DFT results

| Formula | Symmetry | Theory | Formation energy [eV per atom] |
|---|---|---|---|
| Ti3La2O8I2 | No. 60 | r²SCAN+rVV10 | -3.18 |